Compound & Case & Method & Remark & Result \\
\hline
extra Ca atom in amorphous sp²-bonded BN & charge state +2, ground-state site in each structural model, averaged over models & DFT-r2SCAN & the glass is a bond-switching model & Bader partial charge of calcium 1.61 e; net spin moment 0 μB \\
the reaction SiCl3CH3* → SiCl2CH3* + Cl* on Cu(111) & - & harmonic transition-state theory on RPBE//rev-vdW-DF2 & the reactant is unbound in this method, so this means little & 200 °C forward rate constant, log10(k/s⁻¹) -1.9; 300 °C forward rate constant, log10(k/s⁻¹) 0.6; 400 °C forward rate constant, log10(k/s⁻¹) 2.4 \\
CF2C(O)CC(CF3)O on Rh(211) & - & rev-vdW-DF2 & this method missed its lab check & formation energy with H2O(g), CH4(g), HF(g) and H2(g) as reference species 8.41 eV \\
the aqueous cleavage of the B-O bond of B(OH)2-OSi(OH)3 (a cluster model of borosilicate glass) by H2F3⁻ & 3 further explicit waters, etchant at 1 mol/L, associative path & ωB97M-V/SMD//B3LYP-D4 & this method missed its lab check & Gibbs energy of activation at 25 °C taken as the largest increase from the reactants or any preceding minimum 34.8 kJ mol⁻¹; log10 of the Eyring rate constant per bond (s⁻¹) at 25 °C and 1 M etchant 6.7; log k2 (Eyring, per bond, k2 in M⁻¹ s⁻¹, 25 °C, infinite dilution) 6.7 \\
6-atom Cu cluster on bare Si0.5Ge0.5(100), with buckled dimers (p(2×2)) & most favorable adsorption geometry found, cluster unreacted with the surface & HSE06+D3(BJ)//r2SCAN+rVV10 & the same calculation in r2SCAN+rVV10 missed its lab check; the program warned about an electronic state & Eb/n relative to isolated adatoms (positive = attractive) 0.48 eV; cluster binding energy per atom with respect to atoms in vacuum (> 0 if bound) 3.03 eV; fragmentation energy, N → 4 + 2 atoms, both fragments adsorbed 0.19 eV \\
InGaZnO4 (amorphous, quench rate = 270 K/ps) & In atom (bonded to 6 O; 3.69 Å from the defect) at an O vacancy holding two H (charge +2; as one H on metal and a hydroxyl; the missing O was bonded to 1 In, 1 Ga and 2 Zn; nearest metals Ga at 1.8 Å, Zn at 2.1 Å, In at 2.3 Å, Zn at 2.5 Å and Zn at 3.3 Å) & DFT-r2SCAN & not checked against measurements; a learned potential made the glass; without the cell's charged background, about 0.2 eV higher per unit of positive charge; with the core hole its sign may differ & initial-state indium 1s core-electron binding energy minus its mean value in the film without defects 0.36 eV; initial-state In 1s core-level binding energy shift relative to the same atom in the defect-free structure 0.49 eV \\
the gas-phase dissociative ionization e⁻ + SiH(CF3) → Si(CF3) + H⁺ + 2 e⁻ & - & ωB97M-V//ωB97X-D3(BJ) & not checked against measurements & minimum energy thermochemically required for the reaction at 0 K 16.76 eV \\
o-ZrO2 (Pca2₁, polar) & (001) orientation, 0% biaxial strain, uniform P reversal, +P → tetragonal → -P & DFT-PBEsol & not checked against measurements & transition-state energy for polarization switching, relative to the initial polar state 43.7 meV per formula unit; spontaneous polarization Ps (half the switched charge along c) 54.5 μC cm⁻² \\
0.5 ML O(3-fold hollow)/Mo(110)-(2×1) & C atom (bonded to 3 H and Si; one of 2 alike) of intact adsorbed SiMe2(NMe2)2, adsorption density 0.89 nm⁻² & r2SCAN+rVV10 & - & d_C-H 1.09 Å; d_C-Si 1.88 Å; height above the topmost non-hydrogen atom of the adsorbate-free surface 2.8 Å \\
dissociative electron ionisation of an isolated HfCl(NH3) molecule giving neutral Hf(NH3), Cl⁺ and 2 outgoing electrons & - & PBE0-D3(BJ)//ωB97X-D3(BJ) & not checked against measurements & minimum energy thermochemically required for the reaction at 0 K 18.50 eV \\
Si + As system (two neutral atoms in free space) & most stable electronic state found, plus sign indicates excess positive charge on the As side & scalar-relativistic r2SCAN & - & electric dipole moment μ(r = 1.1 Å) 0.00 D; electric dipole moment μ(r = 1.2 Å) -0.20 D; electric dipole moment μ(r = 1.3 Å) -0.39 D; electric dipole moment μ(r = 1.4 Å) -0.55 D; electric dipole moment μ(r = 1.5 Å) -0.69 D; electric dipole moment μ(r = 1.6 Å) -0.79 D \\
CH3NH(ads) → CH3(ads) + NH(ads) on mixed-terminated (Si/Ti) Ti5Si3(0001) & - & RPBE//rev-vdW-DF2 & its magnetic state may differ from rev-vdW-DF2's; the program warned about an electronic state & ETS − EIS, with the adsorbed reactant as initial state 0.85 eV \\
polar o-ZrO2 with 3.12% of the cations replaced by Mg and 1.56% of the O sites left vacant as compensation & Zr31MgO63 SQS (one configuration), (111) film strained biaxially by -2%, collective polarization reversal with role reversal of polar and spacer layers & HSE06 on r2SCAN+rVV10 geometries & - & calculated electronic band gap (at the transition state) 5.3 eV \\
TiO2:P,N (rutile, 2 P_Ti + 2 N_O in 8 f.u.) & space group C2, lowest-energy configuration sampled, fully relaxed at zero pressure, a ≤ b in the parent rutile frame & r2SCAN+rVV10 & not checked against measurements; the rutile cell is partly reconstructed; undoped rutile TiO2 comes out much too soft; includes local shifts around the defects & average Ti polar off-centering along a 0.118 Å; average polar shift of Ti in the b direction 0.118 Å; average Ti polar off-centering along c 0.000 Å \\
amorphous In-Ga-Zn-O (In:Ga:Zn = 1:3:2) & Ga atom (with a share of the trapped electrons; neighbours O at 1.88, 1.90 and 1.98 Å; nearest metal Ga at 2.57 Å; 1.41 Å from the defect) at an O vacancy (charge 0; the missing O was bonded to 3 Ga; nearest metals Ga at 1.4 Å, Ga at 1.7 Å, Ga at 1.9 Å, Zn at 3.5 Å and Zn at 3.5 Å) & DFT-r2SCAN & such values missed their lab check; a learned potential made the glass & ⁷¹Ga quadrupole coupling constant (C_Q) 23.4 MHz; electric field gradient asymmetry parameter 0.44 \\
amorphous Al2O3 with 7.2 OH per nm² & reaction Ru(tmm)(CO)3 → Ru(tmm)(CO)2* + CO (Ru(tmm)(CO)3 = tricarbonyl(trimethylenemethane)ruthenium) at a full inhibitor layer of acetylacetone (enol) (bound by Hacac + OH* → C5H7O2* + H2O; 3.6 per nm²), less one molecule per cell,, 1.11 nm² cell & HSE06-D3(BJ)//r2SCAN+rVV10 & not checked against measurements; one patch of a glass that a learned potential made; the slab has a lower form & reaction energy from the separated reactants to the adsorbed products 1.56 eV; E(separated products) − E(separated reactants) 1.60 eV \\